Simulation summary

Within DSH, tetragonal BaAg2Se2 (I4/mmm, No. 139) is found to have a calculated minimum direct band gap of 1.711 eV.
tetragonal NaLiSrSiO4 (I-4, No. 82) was studied in HSE06 hybrid DFT, where its calculated band-gap energy equals 6.4 eV.
trigonal TaCrSiC3 (P3m1, No. 156) (in the TaMoSiC3 lattice) was studied in LAK, where its D(E) averaged from about 0.2 eV below to about 0.2 eV above E_F equals 0.284 states/eV per atom, its spin polarization near E_F equals -35.30 % and its largest single-site spin moment (m_max) equals 2.587 μB.
Within PET-OMat-S (machine-learned potential), tetragonal HfZrIn (P4/nmm, No. 129) (biaxially strained by -2.4% in the (110) plane) (remark: without LO-TO splitting) is found to have a highest-frequency Γ mode without LO–TO splitting of 198 cm^-1.
trigonal Pb3SSe2 (P-3m1, No. 164) was studied in PET-MAD-S 1.6 (machine-learned potential), where its formation energy from the elements equals -0.7 eV/atom.
Within DFT (PBEsol), monoclinic Mg2Hf2As3P (Pm, No. 6) is found to have a formation energy from the elements of -0.8 eV/atom.
BaSrLa2Au8 (Immm) was studied in rVV10, where its D(E) averaged from about 0.4 eV below to about 0.4 eV above E_F equals 0.579 states/eV per atom.
Within HSE06 hybrid DFT, trigonal Zn2CuAl3 (P-3m1, No. 164) is found to have a formation energy from the elements of 0.1 eV/atom.
Within HSE06 hybrid DFT, Cr2InB (P63/mmc) (remark: doubtful) is found to have a compression modulus of 53 GPa.
rhombohedral NaSrCaInBr6 (R3, No. 146) was studied in r2SCAN meta-GGA, where its effective mass of electrons equals 0.85 m₀.
Fe3Al (Fm-3m) (+1% biaxial strain in the (001) plane) was studied in SevenNet-0 (machine-learned potential), where its cell volume per atom equals 12 Å^3/atom.
orthorhombic Cs2Au2ZnHgTe4 (C222, No. 21) was studied in r²SCAN+D3(BJ)-ATM, where its mean high-frequency relative permittivity equals 6.360 and its directionally averaged long-wavelength refractive index equals 2.522.